r2SCAN with spin–orbit coupling predicts that tetragonal BiGaIr2Nb2 (#122) has a spin splitting ΔEVB of 13 meV, a k-linear spin-splitting coefficient of the valence band of 0.22 eV Å and a magnitude of the conduction-band spin splitting of 0.00 meV.
r2SCAN with spin–orbit coupling gives C14H26CdN2O14S2 (P-1) a spin splitting ΔEVB of 0.00 meV, a k-linear spin-splitting coefficient of the valence band of 0.00 eV Å, a magnitude of the conduction-band spin splitting of 0.00 meV and a CB spin-splitting coefficient α of 0.00 eV Å.
r2SCAN with spin–orbit coupling gives orthorhombic PoRb (#55) a spin splitting ΔEVB of 0.00 meV, a k-linear spin-splitting coefficient of the valence band of 0.00 eV Å, a magnitude of the conduction-band spin splitting of 0.00 meV and a CB spin-splitting coefficient α of 0.00 eV Å.
r2SCAN with spin–orbit coupling gives hexagonal lithium iodide a spin splitting ΔEVB of 0.00 meV and a magnitude of the conduction-band spin splitting of 0.00 meV.
r2SCAN with spin–orbit coupling predicts that orthorhombic RbCdBr3 (rubidium cadmium bromide) (#62) has a spin splitting ΔEVB of 0.00 meV, a k-linear spin-splitting coefficient of the valence band of 0.00 eV Å, a magnitude of the conduction-band spin splitting of 0.00 meV and a CB spin-splitting coefficient α of 0.00 eV Å.
r2SCAN with spin–orbit coupling predicts that rhombohedral BaBr8Cs6 (#148) has a spin splitting ΔEVB of 0.00 meV, a k-linear spin-splitting coefficient of the valence band of 0.00 eV Å, a magnitude of the conduction-band spin splitting of 0.00 meV and a CB spin-splitting coefficient α of 0.00 eV Å.
r2SCAN with spin–orbit coupling predicts that orthorhombic BiScO3 (bismuth scandate) (#62) has a spin splitting ΔEVB of 0.00 meV, a k-linear spin-splitting coefficient of the valence band of 0.00 eV Å, a magnitude of the conduction-band spin splitting of 0.00 meV and a CB spin-splitting coefficient α of 0.00 eV Å.
r2SCAN with spin–orbit coupling predicts that Rb2LiNbS4 (P-1) has a spin splitting ΔEVB of 0.00 meV, a k-linear spin-splitting coefficient of the valence band of 0.00 eV Å, a magnitude of the conduction-band spin splitting of 0.00 meV and a CB spin-splitting coefficient α of 0.00 eV Å.
r2SCAN with spin–orbit coupling predicts that rhombohedral Cs2O6PdPt3 (#166) has a spin splitting ΔEVB of 0.00 meV, a k-linear spin-splitting coefficient of the valence band of 0.00 eV Å, a magnitude of the conduction-band spin splitting of 0.00 meV and a CB spin-splitting coefficient α of 0.00 eV Å.
r2SCAN with spin–orbit coupling predicts that monoclinic H2PbS2 (#6) has a spin splitting ΔEVB of 75 meV, a k-linear spin-splitting coefficient of the valence band of 1.2 eV Å and a magnitude of the conduction-band spin splitting of 610 meV.
r2SCAN with spin–orbit coupling predicts that orthorhombic B5H2K3O10 (#43) has a spin splitting ΔEVB of 0.00 meV and a magnitude of the conduction-band spin splitting of 0.00 meV.
r2SCAN with spin–orbit coupling gives monoclinic Br6Cs2H2Hg (#12) a spin splitting ΔEVB of 0.00 meV, a k-linear spin-splitting coefficient of the valence band of 0.00 eV Å, a magnitude of the conduction-band spin splitting of 0.00 meV and a CB spin-splitting coefficient α of 0.00 eV Å.